DFT results

[r2SCAN+rVV10//rev-vdW-DF2] Si(CH3)2(N(C(CH3)(NCH3))(CH3))/Ni(111) (remark: the same calculation in rev-vdW-DF2 missed its lab check): formation energy relative to CH4(g), NH3(g), SiH4(g) and H2(g) = 2.75 eV
[HSE06] diamond cubic Si in Fd-3m, S on Si's site next to interstitial O, charge +1, spin 1/2, about C1 symmetry, nucleus: Si with 4 Si at 2.35 to 2.36 Å, 3.65 Å from the atom with the most spin (remark: the isotropic part lacks core polarization): isotropic hyperfine constant a(²⁹Si) = -32.7 MHz, silicon-29 dipolar hyperfine coupling constant (A∥ − A_iso)/2 = -2.36 MHz